Calculated properties

a-InZnO (In:Zn = 1:2), Zn atom (neighbours O at 1.84, 1.92 and 1.93 Å; nearest metal Zn at 2.79 Å; 2.15 Å from the defect) at an O vacancy (charge +2; the missing O was bonded to 2 In and 2 Zn; nearest metals Zn at 2.2 Å, In at 2.5 Å, Zn at 2.6 Å, In at 2.6 Å and Zn at 3.3 Å) / DFT (r2SCAN) (remark: such values missed their lab check; a learned potential made the glass) / C_Q(⁶⁷Zn) 50.1 MHz / asymmetry ηQ of the quadrupole coupling tensor 0.48
a-GaZnO (Ga:Zn = 1:2), Zn atom (bonded to 5 O at 1.94 to 2.40 Å), defect-free, quenched sample 3 / DFT (r2SCAN) (remark: such values missed their lab check; a learned potential made the glass) / C_Q(⁶⁷Zn) -22.2 MHz / asymmetry ηQ of the quadrupole coupling tensor 0.30
a-GaZnO (Ga:Zn = 1:5), Zn atom (bonded to 4 O; 3.86 Å from the defect) at interstitial H (charge -1; as a hydroxyl; nearest metals Zn at 2.5 Å, Zn at 2.5 Å, Zn at 3.3 Å, Zn at 3.4 Å and Zn at 3.6 Å) / LAK on r2SCAN geometries (remark: such values missed their lab check; a learned potential made the glass; it may ionize in a larger cell; metals trap two of the electrons, and in HSE06 such forms are almost never as stable as charge +1) / C_Q(⁶⁷Zn) 21.1 MHz
amorphous In-Zn oxide (In:Zn = 1:5), Zn atom (bonded to 4 O; 3.56 Å from the defect) at interstitial H (charge +1; as a hydroxyl; nearest metals Zn at 2.4 Å, Zn at 2.5 Å, Zn at 2.5 Å, Zn at 2.6 Å and In at 2.7 Å) / DFT (r2SCAN) (remark: such values missed their lab check; a learned potential made the glass) / C_Q(⁶⁷Zn) 13.7 MHz / asymmetry ηQ of the quadrupole coupling tensor 0.14
amorphous In-Ga-Zn oxide (In:Ga:Zn = 1:3:6), Zn atom (bonded to 4 O at 1.92 to 2.08 Å), defect-free, quenched sample 6 / DFT (r2SCAN) (remark: such values missed their lab check; a learned potential made the glass) / C_Q(⁶⁷Zn) -24.0 MHz / asymmetry ηQ of the quadrupole coupling tensor 0.38
amorphous Ga-Zn oxide (Ga:Zn = 1:1), Zn atom (bonded to 4 O; 2.82 Å from the defect) at an O vacancy holding two H (charge 0; as two H on metals; the missing O was bonded to 1 Ga and 2 Zn; nearest metals Ga at 1.8 Å, Zn at 2.0 Å, Zn at 2.1 Å, Zn at 2.8 Å and Zn at 3.7 Å) / DFT (r2SCAN) (remark: such values missed their lab check; a learned potential made the glass) / C_Q(⁶⁷Zn) 26.7 MHz / asymmetry ηQ of the quadrupole coupling tensor 0.63